r2SCAN+U run on AgAuV2O6 (silver gold vanadium oxide) (Cmcm) finished: total magnetic moment per atom = 0.00 μ_B/atom